DFT results

[TASK on r2SCAN geometries] Sb-doped Zn2SnO4 (P4122) with 3.12% of the Zn sites substituted (7.7×10²⁰ cm⁻³), charge-neutral periodic doping, site bonded to 4 oxygen atoms, cell fixed to the undoped r2SCAN lattice, dopant site symmetry 2, no spin-orbit interaction (remark: not checked against measurements): average energy of the Sb p states in the conduction band above the VB edge = 5.34 eV, bottom of the Sb p level in the conduction band (above the valence band edge) = 4.87 eV, top of the Sb p level in the conduction band above the valence band edge = 5.76 eV, occupation of the Sb p-like state in the conduction band = 0.0 %, share on Sb of the Sb p level in the conduction band = 31 %